Computed values

NbAsP (C2/m, #12) by PBE -> DOS within ~0.4 eV of EF 0.162 states/eV per atom
Sn₅Si₉ (Cm, #8) by BLYP -> DOS within ~0.4 eV of EF 0.058 states/eV per atom